Simulation summary

At the PBEsol (partly with r2SCAN force constants) + T-matrix and Boltzmann transport level, W on B's site in zinc-blende BP (F-43m) (charge -1, no free-carrier scattering, 1e20 defects/cm³) (remark: the same calculation in r2SCAN missed its lab check on dopants that give free carriers; from a small supercell, whose images affect the defect strongly) shows a 300 K lattice thermal conductivity with phonon MFPs boundary-limited to 20 nm of 24.4 W/m·K, a 300 K lattice thermal conductivity with phonon MFPs boundary-limited to 100 nm of 50.2 W/m·K and a 300 K lattice thermal conductivity with phonon MFPs boundary-limited to 1000 nm of 74.7 W/m·K. At the r2SCAN + T-matrix and Boltzmann transport level, Nb on the Al site (NbAl) in sapphire (Al2O3) (defects of charge +2 at 1×10²⁰ cm⁻³, no scattering by free electrons or holes, mean over crystal directions) (remark: this method missed its lab check on dopants that give free carriers; may not be converged in the phonon mesh) shows a lattice thermal conductivity κ_L at 300 K in the mass-only approximation for defect scattering of 31.9 W/m·K. At the r2SCAN + T-matrix and Boltzmann transport level, P on the O site (PO) in c-In2O3 (1E20 defects/cm3 of charge +5, P shifted off its lattice site (interstitial-like, adjacent vacancy), phonon scattering by carriers not included) (remark: this method missed its lab check on dopants that give free carriers; the defect's scattering is probably a little low; may not be converged in the phonon mesh; rough, as an atom is too loosely held to be harmonic) shows a 300 K lattice thermal conductivity with phonon MFPs boundary-limited to 20 nm of 2.70 W/m·K, a 300 K lattice thermal conductivity with phonon MFPs boundary-limited to 100 nm of 3.43 W/m·K and a 300 K lattice thermal conductivity with phonon MFPs boundary-limited to 1000 nm of 4.27 W/m·K. At the PBEsol (partly with r2SCAN force constants) + T-matrix and Boltzmann transport level, Cr on the Si site (CrSi) in 3C-SiC (No. 216) (neutral defect with 2 unpaired electrons, concentration 1 × 10²⁰ cm⁻³) (remark: the same calculation in r2SCAN missed its lab check; leaves out scattering by the defect's spin or reorientation; may not be converged in the phonon mesh; from a small supercell, whose images affect the defect strongly) shows a lattice thermal conductivity κ_L at 300 K in the mass-only approximation for defect scattering of 325 W/m·K and a κ_lat at 300 K with the defect modeled as a pure force-constant perturbation of 343 W/m·K. According to HSE06 (partly with r2SCAN force constants) + T-matrix and Boltzmann transport, Li on the In site (LiIn) in zinc-blende InAs (No. 216) (charge state -2, free-carrier scattering neglected, defect concentration 1 × 10²⁰ cm⁻³) (remark: the same calculation in r2SCAN missed its lab check on dopants that give free carriers; the defect's scattering is probably a little low; the change in the bonds probably reaches beyond the atoms calculated) has a κ_lat at 300 K with the defect modeled as a pure force-constant perturbation of 14.2 W/m·K. According to r2SCAN + T-matrix and Boltzmann transport, Co on the Mg site (CoMg) in B1 MgO (charge state +1, free-carrier scattering neglected, defect concentration 1 × 10²⁰ cm⁻³) (remark: this method missed its lab check on dopants that give free carriers; the defect's scattering is probably a little low) has a κ_lat at 300 K with the defect modeled as a pure force-constant perturbation of 49.2 W/m·K. According to PBEsol (partly with r2SCAN force constants) + T-matrix and Boltzmann transport, Si on the P site (SiP) in ZB InP (q = -1, no scattering by free electrons or holes) (remark: the same calculation in r2SCAN missed its lab check on dopants that give free carriers; the defect's scattering is probably a little low; the change in the bonds probably reaches beyond the atoms calculated) has a k_L (300 K, defect conc. 1e17 cm⁻³) of 51.1 W/m·K, a κ_ph (T = 300 K, n_def = 1 × 10¹⁸ cm⁻³) of 50.9 W/m·K, a κ_L at 300 K with 1 × 10¹⁹ defects/cm³ of 49.1 W/m·K, a phonon thermal conductivity at 300 K and a defect density of 1 × 10²⁰ cm⁻³ of 38.4 W/m·K and a phonon heat conductivity for 1 × 10²¹ defects per cubic centimeter at 300 K of 20.8 W/m·K. According to PBEsol (partly with r2SCAN force constants) + T-matrix and Boltzmann transport, Sb on Ge's site in rutile GeO2 (P42/mnm) (charge +1, no free-carrier scattering, averaged over directions) (remark: the same calculation in r2SCAN missed its lab check on dopants that give free carriers; the defect's scattering is probably a little low) has a k_L (300 K, defect conc. 1e17 cm⁻³) of 44.9 W/m·K, a κ_ph (T = 300 K, n_def = 1 × 10¹⁸ cm⁻³) of 44.9 W/m·K, a κ_L at 300 K with 1 × 10¹⁹ defects/cm³ of 44.4 W/m·K, a phonon thermal conductivity at 300 K and a defect density of 1 × 10²⁰ cm⁻³ of 40.8 W/m·K and a phonon heat conductivity for 1 × 10²¹ defects per cubic centimeter at 300 K of 27.4 W/m·K. According to HSE06 (partly with r2SCAN force constants) + T-matrix and Boltzmann transport, substitutional Ba (BaC) in cubic diamond (C) (neutral charge state, defect density 1×10²⁰ cm⁻³) (remark: the same calculation in r2SCAN missed its lab check; from a small supercell, whose images affect the defect strongly) has a 300 K lattice thermal conductivity with phonon MFPs boundary-limited to 20 nm of 58.2 W/m·K, a 300 K lattice thermal conductivity with phonon MFPs boundary-limited to 100 nm of 141 W/m·K and a 300 K lattice thermal conductivity with phonon MFPs boundary-limited to 1000 nm of 236 W/m·K. At the r2SCAN + T-matrix and Boltzmann transport level, As on O's site in wurtzite ZnO (P63mc) (neutral, 1 unpaired electron, averaged over directions) (remark: this method missed its lab check; leaves out scattering by the defect's spin or reorientation) shows a k_L (300 K, defect conc. 1e17 cm⁻³) of 48.0 W/m·K, a κ_ph (T = 300 K, n_def = 1 × 10¹⁸ cm⁻³) of 47.0 W/m·K, a κ_L at 300 K with 1 × 10¹⁹ defects/cm³ of 40.7 W/m·K, a phonon thermal conductivity at 300 K and a defect density of 1 × 10²⁰ cm⁻³ of 24.4 W/m·K and a phonon heat conductivity for 1 × 10²¹ defects per cubic centimeter at 300 K of 8.86 W/m·K. According to HSE06 (partly with r2SCAN force constants) + T-matrix and Boltzmann transport, Ag on the Al site (AgAl) in w-AlN (defects of charge -2 at 1×10²⁰ cm⁻³, no scattering by free electrons or holes, mean over crystal directions) (remark: the same calculation in r2SCAN missed its lab check on dopants that give free carriers; the defect's scattering is probably a little low; from a small supercell, whose images affect the defect strongly) has a κ_lat at 300 K with the defect modeled as a pure force-constant perturbation of 161 W/m·K. At the r2SCAN + Boltzmann transport (3- and 4-phonon scattering) level, ZnInGaO4 (No. 160) (ordered structure model, directionally averaged) (remark: not checked against measurements; the real, disordered material conducts heat much less well) shows a phonon thermal conductivity of the isotopically pure crystal at 300 K of 25.3 W/m·K. At the PBEsol (partly with r2SCAN force constants) + T-matrix and Boltzmann transport level, Mg on the Ga site (MgGa) in alpha-Ga2O3 (No. 167) (charge state -1, free-carrier scattering neglected, defect concentration 1 × 10²⁰ cm⁻³) (remark: the same calculation in r2SCAN missed its lab check on dopants that give free carriers; the defect's scattering is probably a little low) shows an in-plane (⊥ c) lattice thermal conductivity at 300 K of 14.6 W/m·K and a κ_ph(300 K) along c of 15.1 W/m·K. According to r2SCAN + T-matrix and Boltzmann transport, a vacancy on Ga's site in zinc-blende GaAs (F-43m) (charge -3, no free-carrier scattering, 1e20 defects/cm³) (remark: this method missed its lab check on dopants that give free carriers; the defect's scattering is probably a little low; the change in the bonds probably reaches beyond the atoms calculated; a lower structure may have been missed; this charge state may not be the stable one) has a 300 K lattice thermal conductivity with phonon MFPs boundary-limited to 20 nm of 4.76 W/m·K, a 300 K lattice thermal conductivity with phonon MFPs boundary-limited to 100 nm of 8.14 W/m·K and a 300 K lattice thermal conductivity with phonon MFPs boundary-limited to 1000 nm of 12.8 W/m·K. According to HSE06 (partly with r2SCAN force constants) + T-matrix and Boltzmann transport, Ge on the Si site (GeSi) in beta-Si3N4 (charge state -2, off-site Ge (interstitial–vacancy-like), free-carrier scattering neglected, defect concentration 1×10²⁰ cm⁻³, directionally averaged) (remark: the same calculation in r2SCAN missed its lab check on dopants that give free carriers; may not be converged in the phonon mesh; this method makes the pure crystal's conductivity far too high) has a lattice thermal conductivity κ_L at 300 K in the mass-only approximation for defect scattering of 123 W/m·K. At the HSE06 (partly with r2SCAN force constants) + T-matrix and Boltzmann transport level, substitutional Au (AuGe) in diamond-cubic Ge (No. 227) (q = -1, no scattering by free electrons or holes) (remark: the same calculation in r2SCAN missed its lab check on dopants that give free carriers; rough, as its electronic state depends on the k-points; the force constants are rough) shows a k_L (300 K, defect conc. 1e17 cm⁻³) of 66.0 W/m·K, a κ_ph (T = 300 K, n_def = 1 × 10¹⁸ cm⁻³) of 62.3 W/m·K, a κ_L at 300 K with 1 × 10¹⁹ defects/cm³ of 47.8 W/m·K and a phonon thermal conductivity at 300 K and a defect density of 1 × 10²⁰ cm⁻³ of 23.5 W/m·K. At the HSE06 (partly with r2SCAN force constants) + T-matrix and Boltzmann transport level, Mn on the Si site (MnSi) in zinc-blende Ge0.5Si0.5 (ordered host lattice, charge-neutral defect with 3 unpaired electron spins, N_defect = 1 x 10^20 cm^-3) (remark: the same calculation in r2SCAN missed its lab check; leaves out scattering by the defect's spin or reorientation; rough, as its electronic state depends on the k-points; the real, disordered material conducts heat much less well) shows a lattice thermal conductivity κ_L at 300 K in the mass-only approximation for defect scattering of 113 W/m·K and a κ_lat at 300 K with the defect modeled as a pure force-constant perturbation of 31.3 W/m·K. According to r2SCAN + T-matrix and Boltzmann transport, a H interstitial defect (H_{i}) in baddeleyite (ZrO2) (defects of charge +1 at 1×10²⁰ cm⁻³, no scattering by free electrons or holes, mean over crystal directions) (remark: this method missed its lab check on dopants that give free carriers; the defect's scattering is probably a little low; the host's anharmonic force constants fit less well than usual) has a lattice thermal conductivity at 300 K with defect scattering from force-constant changes only (defect mass neglected) of 10.4 W/m·K. According to r2SCAN + T-matrix and Boltzmann transport, Y on the Ga site (YGa) in wurtzite GaN (direction-averaged value for charge-neutral defects) (remark: this method missed its lab check) has a k_L (300 K, defect conc. 1e17 cm⁻³) of 240 W/m·K, a κ_ph (T = 300 K, n_def = 1 × 10¹⁸ cm⁻³) of 236 W/m·K, a κ_L at 300 K with 1 × 10¹⁹ defects/cm³ of 208 W/m·K, a phonon thermal conductivity at 300 K and a defect density of 1 × 10²⁰ cm⁻³ of 124 W/m·K and a phonon heat conductivity for 1 × 10²¹ defects per cubic centimeter at 300 K of 43.4 W/m·K. According to PBEsol (partly with r2SCAN force constants) + T-matrix and Boltzmann transport, Cr on B's site in cubic BAs (F-43m) (charge +1, 2 unpaired electrons, no free-carrier scattering, 1e20 defects/cm³) (remark: the same calculation in r2SCAN missed its lab check on dopants that give free carriers; leaves out scattering by the defect's spin or reorientation; from a small supercell, whose images affect the defect strongly) has a 300 K lattice thermal conductivity with phonon MFPs boundary-limited to 20 nm of 16.8 W/m·K, a 300 K lattice thermal conductivity with phonon MFPs boundary-limited to 100 nm of 40.4 W/m·K and a 300 K lattice thermal conductivity with phonon MFPs boundary-limited to 1000 nm of 71.0 W/m·K. At the PBEsol (partly with r2SCAN force constants) + T-matrix and Boltzmann transport level, Sn on the B site (SnB) in cubic BN (q = +1, no scattering by free electrons or holes) (remark: the same calculation in r2SCAN missed its lab check on dopants that give free carriers; the defect's scattering is probably a little low; from a small supercell, whose images affect the defect strongly) shows a k_L (300 K, defect conc. 1e17 cm⁻³) of 861 W/m·K, a κ_ph (T = 300 K, n_def = 1 × 10¹⁸ cm⁻³) of 821 W/m·K, a κ_L at 300 K with 1 × 10¹⁹ defects/cm³ of 665 W/m·K, a phonon thermal conductivity at 300 K and a defect density of 1 × 10²⁰ cm⁻³ of 312 W/m·K and a phonon heat conductivity for 1 × 10²¹ defects per cubic centimeter at 300 K of 78.4 W/m·K. According to PBEsol (partly with r2SCAN force constants) + T-matrix and Boltzmann transport, S on As's site in zinc-blende AlAs (F-43m) (charge +1, no free-carrier scattering, 1e20 defects/cm³) (remark: the same calculation in r2SCAN missed its lab check on dopants that give free carriers) has a lattice thermal conductivity κ_L at 300 K in the mass-only approximation for defect scattering of 52.7 W/m·K. At the PBEsol (partly with r2SCAN force constants) + T-matrix and Boltzmann transport level, Y on the Al site (YAl) in zinc-blende AlP (No. 216) (neutral charge state, defect density 1×10²⁰ cm⁻³) (remark: the same calculation in r2SCAN missed its lab check; from a small supercell, whose images affect the defect strongly) shows a lattice thermal conductivity κ_L at 300 K in the mass-only approximation for defect scattering of 45.9 W/m·K and a κ_lat at 300 K with the defect modeled as a pure force-constant perturbation of 41.7 W/m·K. At the HSE06 (partly with r2SCAN force constants) + T-matrix and Boltzmann transport level, B on Al's site in AlSb (F-43m) (neutral, 1e20 defects/cm³) (remark: the same calculation in r2SCAN missed its lab check) shows a lattice thermal conductivity κ_L at 300 K in the mass-only approximation for defect scattering of 64.2 W/m·K and a κ_lat at 300 K with the defect modeled as a pure force-constant perturbation of 37.7 W/m·K.